First-principles data

[r2SCAN meta-GGA] RuSi (Pm-3m), hydrostatic tensile loading (remark: past the first instability in r2SCAN): length of the most stretched Ru–Si bond at 6% mean linear strain = 2.674 angstrom, length of the most stretched Ru–Si bond at 8% mean linear strain = 2.725 angstrom, length of the most stretched Ru–Si bond at 10% mean linear strain = 2.775 angstrom, length of the most stretched Ru–Si bond at 12% mean linear strain = 2.826 angstrom, length of the most stretched Ru–Si bond at 14% mean linear strain = 2.876 angstrom, length of the most stretched Ru–Si bond at 16% mean linear strain = 2.927 angstrom